DFT results

When monoclinic GdNbO4(010)/monoclinic Nb2O5(111) is calculated with r2SCAN+rVV10 with HSE06 band edges (remark: 4f levels left out), the VBM of the film relative to the substrate is -0.133 eV and the CBM of the film relative to the substrate is 0.947 eV. We ran r2SCAN+rVV10 with HSE06 band edges on orthorhombic LaGaO3(100)/orthorhombic CaBr2(010) and found that its VBM of the film relative to the substrate is -0.892 eV and its CBM of the film relative to the substrate is -1.27 eV. We ran r2SCAN+rVV10 with HSE06 band edges on orthorhombic Si2CN4(100)/trigonal SiO2(01-11) and found that its VBM of the film relative to the substrate is 2.05 eV and its CBM of the film relative to the substrate is -0.0420 eV. We ran r2SCAN+rVV10 with HSE06 band edges on trigonal Nd2O3(0001)/cubic NaF(100) (remark: 4f levels left out) and found that its VBM of the film relative to the substrate is 2.58 eV and its CBM of the film relative to the substrate is -0.984 eV. We ran r2SCAN+rVV10 with HSE06 band edges on tetragonal BaTiO3(110)/cubic MgAl2O4(110) and found that its VBM of the film relative to the substrate is 0.512 eV and its CBM of the film relative to the substrate is -3.47 eV. We ran r2SCAN+rVV10 with HSE06 band edges on SnSe(010) [Cmcm]/cubic Na2Te(110), coincidence cell 3 and found that its VBM of the film relative to the substrate is 1.03 eV and its CBM of the film relative to the substrate is -1.20 eV. When orthorhombic Bi2GeO5(100)/cubic TlCl(110), coincidence cell 3 is calculated with r2SCAN+rVV10 with HSE06 band edges, the VBM of the film relative to the substrate is -1.22 eV and the CBM of the film relative to the substrate is 0.0415 eV. When monoclinic Cu2GeSe3(010)/tetragonal InGaP2(100) [zincblende (110)] is calculated with r2SCAN+rVV10 with HSE06 band edges, the VBM of the film relative to the substrate is 0.648 eV and the CBM of the film relative to the substrate is -0.650 eV. We ran r2SCAN+rVV10 with HSE06 band edges on orthorhombic KCuO2(110)/orthorhombic CsO(011) and found that its VBM of the film relative to the substrate is -1.69 eV and its CBM of the film relative to the substrate is -1.97 eV. We ran r2SCAN+rVV10 with HSE06 band edges on rhombohedral RbNdSe2(0001)/cubic InP(111)B (remark: 4f levels left out) and found that its VBM of the film relative to the substrate is -0.212 eV and its CBM of the film relative to the substrate is 0.915 eV. We ran r2SCAN+rVV10 with HSE06 band edges on orthorhombic GeF2(011)/cubic AgI(110) and found that its VBM of the film relative to the substrate is -1.64 eV and its CBM of the film relative to the substrate is 1.23 eV. When rhombohedral Ba3V2O8(0001)/hexagonal MoSe2(0001) is calculated with r2SCAN+rVV10 with HSE06 band edges, the VBM of the film relative to the substrate is -0.561 eV and the CBM of the film relative to the substrate is 3.38 eV. We ran r2SCAN+rVV10 with HSE06 band edges on monoclinic Te2O5(10-1)/hexagonal BaAgSb(0001), coincidence cell 2 and found that its VBM of the film relative to the substrate is -3.35 eV and its CBM of the film relative to the substrate is -0.375 eV. When cubic AlP(110)/rhombohedral RbTmO2(10-14), coincidence cell 2 is calculated with r2SCAN+rVV10 with HSE06 band edges (remark: 4f levels left out), the VBM of the film relative to the substrate is 1.54 eV and the CBM of the film relative to the substrate is -1.31 eV. When orthorhombic BaBr2(001)/cubic GeTe(100) is calculated with r2SCAN+rVV10 with HSE06 band edges, the VBM of the film relative to the substrate is -2.44 eV and the CBM of the film relative to the substrate is 2.47 eV. We ran r2SCAN+rVV10 with HSE06 band edges on orthorhombic MgB7(010)/tetragonal CuGaSe2(101) and found that its VBM of the film relative to the substrate is -0.548 eV and its CBM of the film relative to the substrate is 0.241 eV. We ran r2SCAN+rVV10 with HSE06 band edges on tetragonal CuInSe2(101)/cubic AlSb(110) and found that its VBM of the film relative to the substrate is -0.285 eV and its CBM of the film relative to the substrate is -1.10 eV. We ran r2SCAN+rVV10 with HSE06 band edges on P63/mmc LaSeF(10-12) on Fd-3m Ge(110), fit 2 and found that its VBM of the film relative to the substrate is -1.92 eV and its CBM of the film relative to the substrate is -0.145 eV. We ran r2SCAN+rVV10 with HSE06 band edges on F-43m NbRuSb(110) on P-43m Cu3VS4(110) and found that its VBM of the film relative to the substrate is 0.808 eV and its CBM of the film relative to the substrate is -0.201 eV. When tetragonal FeGa3(101)/cubic RuTe2(110), coincidence cell 2 is calculated with r2SCAN+rVV10 with HSE06 band edges, the VBM of the film relative to the substrate is 0.261 eV and the CBM of the film relative to the substrate is 0.481 eV. We ran r2SCAN+rVV10 with HSE06 band edges on P-3m1 ThCu2P2(0001) on R-3m Bi2Se3(0001) and found that its VBM of the film relative to the substrate is 1.04 eV and its CBM of the film relative to the substrate is 1.16 eV. We ran r2SCAN+rVV10 with HSE06 band edges on P63/mmc MoTe2(0001) on R-3m GeSb2Te4(0001) and found that its VBM of the film relative to the substrate is -0.660 eV and its CBM of the film relative to the substrate is 0.321 eV. When orthorhombic SrTa2O6(100)/tetragonal CuInS2(110), coincidence cell 2 is calculated with r2SCAN+rVV10 with HSE06 band edges, the VBM of the film relative to the substrate is -3.86 eV and the CBM of the film relative to the substrate is -0.242 eV. When cubic CsCl(110)/orthorhombic BaMgF4(010), coincidence cell 2 is calculated with r2SCAN+rVV10 with HSE06 band edges, the VBM of the film relative to the substrate is 2.73 eV and the CBM of the film relative to the substrate is -0.144 eV. When monoclinic SrSiO3(10-1)/orthorhombic CuSbS2(001) is calculated with r2SCAN+rVV10 with HSE06 band edges, the VBM of the film relative to the substrate is -2.84 eV and the CBM of the film relative to the substrate is 1.98 eV. We ran r2SCAN+rVV10 with HSE06 band edges on hexagonal YInO3(11-20)/hexagonal MoTe2(0001) and found that its VBM of the film relative to the substrate is -1.25 eV and its CBM of the film relative to the substrate is 1.11 eV. We ran r2SCAN+rVV10 with HSE06 band edges on trigonal MgBe2N2(0001)/cubic GaAs(111)B, coincidence cell 2 and found that its VBM of the film relative to the substrate is -1.54 eV and its CBM of the film relative to the substrate is 2.58 eV. When Fm-3m NaBr(100) on P21/c As2Se3(010) is calculated with r2SCAN+rVV10 with HSE06 band edges, the VBM of the film relative to the substrate is -1.33 eV and the CBM of the film relative to the substrate is 2.04 eV. When tetragonal Ba2ZnN2(110)/tetragonal CuAlTe2(110) is calculated with r2SCAN+rVV10 with HSE06 band edges, the VBM of the film relative to the substrate is -0.324 eV and the CBM of the film relative to the substrate is -1.25 eV. We ran r2SCAN+rVV10 with HSE06 band edges on cubic Mg2Si(111)/tetragonal Ga2AsP(100) [zincblende (110)] and found that its VBM of the film relative to the substrate is 0.289 eV and its CBM of the film relative to the substrate is -0.933 eV. We ran r2SCAN+rVV10 with HSE06 band edges on orthorhombic SrSi6N8(010)/cubic Li2Te(111) and found that its VBM of the film relative to the substrate is 0.792 eV and its CBM of the film relative to the substrate is 2.31 eV. When cubic RbH(100)/hexagonal InN(10-10), coincidence cell 2 is calculated with r2SCAN+rVV10 with HSE06 band edges, the VBM of the film relative to the substrate is -0.890 eV and the CBM of the film relative to the substrate is 2.33 eV.